Simulation summary

compound; space group; system; theory; remark; result
rutile GeO2; P42/mnm; Au on Ge's site, net spin 0 μB at charge +1 and 1 μB at charge 0, in a metastable form at charge 0; r²SCAN; this method missed its lab check; "ε(+/0) − E_v 1.26 eV; E_c − ε(+/0) 1.25 eV"
wurtzite aluminum nitride; P6₃mc; Zr_{Al}–Ge_{Al} pair, charge +1, spin 1/2, about Cs symmetry, nucleus: Zr with 5 N at 2.04 to 2.71 Å, part of the defect and with the most spin; PBEsol on HSE06 geometries; "hardly checked against measurements for such a metal; this charge is never the stable one; the orbital term is left out, and may be large; the isotropic part lacks core polarization"; ⁹¹Zr anisotropic hyperfine coupling constant b (A∥ = a + 2b) 18.3 MHz